First-principles data

Crystal  Space group  Case  Functional  Result
Pt-Ag compound Pt$_{5}$Ag  Cmmm  -  WC  density of states within about 0.2 eV of the Fermi level 1.152 states/eV per atom
Nb-Ru compound Nb$_{2}$Ru  P$\bar{3}$m1  -  r²SCAN  density of states within about 0.2 eV of the Fermi level 0.433 states/eV per atom
Ti2Bi  I4/mmm  -  BEEF-vdW  density of states within about 0.2 eV of the Fermi level 1.229 states/eV per atom
Hf-Pd compound Hf$_{4}$Pd  I4/mmm  (1 1 0) surface, t$_{film}$ = 4.5 Å  BLYP  density of states within about 0.2 eV of the Fermi level 1.067 states/eV per atom
Y-Ga-Al compound Y$_{5}$GaAl$_{4}$  P4/mmm  (1 0 1) surface, t$_{film}$ = 10.5 Å  HSE  density of states within about 0.2 eV of the Fermi level 0.419 states/eV per atom
CaPtAl2  -  (11-20) film, about 9 Å thick (on the ordered crystal's own axes)  r²SCAN  density of states within about 0.2 eV of the Fermi level 0.424 states/eV per atom
CaRhGeSi$_{2}$  I4mm  -  SCAN+rVV10  density of states within about 0.2 eV of the Fermi level 0.377 states/eV per atom
ScCr$_{2}$Te$_{4}$ (scandium chromium telluride)  C2/m  (1 1 0) surface, t$_{film}$ = 11.3 Å  r²SCAN  density of states within about 0.2 eV of the Fermi level 0.385 states/eV per atom; spin polarisation near the Fermi level 99.99 %; largest spin moment on one atom 3.720 μB
CoNiB (cobalt nickel boride)  Fdd2  (0 1 0) surface, t$_{film}$ = 6.9 Å  GGA-PBEsol  density of states within about 0.2 eV of the Fermi level 1.028 states/eV per atom
Y-Pd-Ga compound Y$_{5}$Pd$_{4}$Ga  P4/mmm  (1 1 0) surface, t$_{film}$ = 9.8 Å  HSE  density of states within about 0.2 eV of the Fermi level 0.473 states/eV per atom
Zr-Pd-Ga compound Zr$_{2}$PdGa  P4/mmm  (1 1 0) surface, t$_{film}$ = 8.5 Å  r²SCAN  density of states within about 0.2 eV of the Fermi level 0.993 states/eV per atom
Ba$_{2}$CoN$_{2}$ (barium cobalt nitride)  C2/m  (0 1 0) surface, t$_{film}$ = 5.6 Å  vdW-DF-cx  density of states within about 0.2 eV of the Fermi level 0.619 states/eV per atom; spin polarisation near the Fermi level -36.99 %; largest spin moment on one atom 0.821 μB